First-principles data

compound	symmetry	system	theory	remark	result
Nb3Si2	P4/mbm	(100) surface, 6.7 Å film	PBEsol	-	surface energy 2.78 J/m2
MgZn$_2$S$_2$Se	Imm2	(100) face, d$_{slab}$ = 3.9 Å	r2SCAN+D3(BJ)	-	surface energy 0.55 J/m2
YPtAg$_2$	I4/mmm	(100) face, d$_{slab}$ = 6.0 Å	PBEsol	-	work function 4.11 eV
VMoNi14	Imm2	-	SevenNet-l3i5 (machine-learned potential)	-	formation energy -0.11 eV/atom
Sc4PdCu2Ga	R-3m	(10-10) surface, 4.0 Å film	r²SCAN	-	density of states within about 0.2 eV of the Fermi level 1.018 states/eV per atom
Ni$_4$Al	Imma	(001) face, d$_{slab}$ = 11.9 Å	r²SCAN	-	magnetic moment 0.32 μB/atom
CaMgP$_2$Se$_6$	R3	2D form, 3 layers thick	HSE06+D3	-	cleavage energy 0.19 J/m2
PrCu2Si2	I4/mmm	(100) surface, 4.0 Å film	rVV10+U	-	magnetic moment 0.42 μB/atom
Sn$_2$GeSiO$_8$	P2/m	-	GW (G0W0 from HSE06)	-	calculated band gap 4.37 eV
LiInPb2O6	R3	neutral Pb vacancy (site 2 of 2), 30-atom cell	AM05	-	net spin moment of the cell 4 μB; largest spin moment on one atom 0.780 μB
TaTi$_4$C$_5$	I4/m	(001) face, d$_{slab}$ = 8.7 Å	HSE06	doubtful: it includes the strain energy of another functional's geometry	surface energy 1.82 J/m2
Ir$_2$Co	-	(110) thin film, ~9 Å slab cut parallel to {100} of the cubic parent structure, with Fe occupying the outermost Co sites	HSE06	-	calculated band gap 0.00 eV
Zr$_4$GaPN$_2$	P$\bar{6}$m2	(11$\bar{2}$0) face, d$_{slab}$ = 8.3 Å	PET-OMat-S (machine-learned potential)	-	surface energy 1.64 J/m2
Ba$_3$Pd$_7$In$_2$	C2/m	Zn$_{\mathrm{In}}$, on 1 of 6 sublattice sites	AM05	-	density of states within about 0.4 eV of the Fermi level 0.413 states/eV per atom
In3Al2NP4	Cm	(010) surface, 7.8 Å film	r²SCAN	-	surface energy 0.83 J/m2
TaTi2Si3	P2/m	(100) surface, 5.6 Å film	PET-OMAD-S (machine-learned potential)	-	surface energy 1.86 J/m2